At the rVV10 level, SnPtSSe3 (space group Pm) shows a formation energy per atom of -0.4 eV atom⁻¹.

According to PET-OMat-S (machine-learned potential), HgPb4Se4Te (space group I4mm) has a volume of 30 Å³ per atom.